Computed values

Calculations on InMg (Pm3̄m) with WC yield an electronic density of states near the Fermi level (within about 0.4 eV) of 0.376 states/eV per atom.

With PET-OMAD-S (machine-learned potential), we obtain for Ti8Al4CN3 (P2/m) a V/N of 13.0 A^3/atom.